1. amorphous carbon-doped silicon oxide (SiCOH) with a methyl/Si molar ratio of unity (represented by Si$_{22}$C$_{22}$O$_{33}$H$_{66}$), one Kr atom, at one cell's lowest site, centred 2.64 Å from the nearest atom of the undisturbed glass, closest contact Kr to H 2.80 Å: r2SCAN on r2SCAN+rVV10 geometries (remark: not checked against measurements; the glass is a bond-switching model) dissolution energy (referenced to the free gas, negative if favorable) 0.02 eV
2. an extra In atom in hydrogenated amorphous silicon carbonitride (SiCN:H) with 21% H, charge +2, Fermi level at mid-gap, mean over cells' lowest sites: PBEsol on r2SCAN geometries (remark: not checked against measurements; the glass is a bond-switching model; the guest binds to a flaw of the glass in some cells; the glass settled further in some cells; charge or spin leaves the guest in some cells) E$_{sol}$ vs. bulk In 3.00 eV, solution energy with a gas-phase In atom as reference 0.28 eV
3. RhSi (rhodium monosilicide) [No. 62], Mg interstitial: optB86b-vdW on r2SCAN geometries (remark: not checked against measurements; it pushes an atom of Si off its site) E$_{sol}$(Mg) vs. bulk Mg 2.75 eV
4. glassy Nb$_{2}$O$_{5}$, one N2 molecule, at one cell's lowest site, centred 2.73 Å from the nearest atom of the undisturbed glass, closest contact N to O 2.66 Å: r2SCAN on r2SCAN+rVV10 geometries (remark: not checked against measurements; a learned potential made the glass) dissolution energy (referenced to the free gas, negative if favorable) 0.40 eV